TaSi2 [P6222], H migration by the interstitial mechanism by RPBE on rescaled r²SCAN geometries (remark: not checked against measurements) -> migration energy Em along [001] excluding zero-point energy 0.41 eV, activation energy for migration parallel to [001] including r2SCAN zero-point energy 0.40 eV
IrO₂ [P4₂/mnm], Heᵢ diffusion by RPBE on rescaled r²SCAN geometries (remark: not checked against measurements) -> migration energy Em along [001] excluding zero-point energy 0.05 eV, activation energy for migration parallel to [001] including r2SCAN zero-point energy 0.04 eV
Mo₂C [Pbcn], Oᵢ diffusion by r²SCAN (remark: not checked against measurements; the lowest interstitial has a host atom off its site, which may take a high barrier to reach; in the undisturbed crystal it would dissolve less, bind to vacancies more strongly and perhaps move faster; reaching this path from the most stable site may cost more) -> migration energy Em along [001] excluding zero-point energy 0.86 eV, Em along [001] (with ZPE) 0.81 eV
TaN [P-62m], P migration by the interstitial mechanism, at rest P takes a site of N and pushes that atom out by r²SCAN+rVV10 on rescaled r²SCAN geometries (remark: not checked against measurements; the small cell strains the interstitial, raising its energy; the small cell strains the saddle, raising its energy; a lower path may have been missed) -> migration energy Em along [001] excluding zero-point energy 4.82 eV, activation energy for migration parallel to [001] including r2SCAN zero-point energy 4.80 eV